Simulation summary

| compound | method | remark | result |
|---|---|---|---|
| I4/mmm Pt2Si(112) on P4/nmm CaHBr(001) | r2SCAN+rVV10 | this method failed a lab check: work of separation | ideal work of separation 0.31 J/m^2 |
| VNi$_3$ contact on Ge (111) | DFT-r2SCAN | - | interfacial energy σ 0.57 J/m^2 |
| largely disordered NiSr on amorphous HfSiO4 with 7 O/nm² between them | r2SCAN with HSE06 band edges | a learned potential made the glass; doubtful | p-type Schottky barrier 5.035 eV |
| R-3c Ga2O3(0001) on Pnma GeS(100) | r2SCAN+rVV10 | - | ideal work of separation 0.76 J/m^2; shortest interatomic distance across the interface 1.97 Å; interfacial dipole shift 0.19 eV |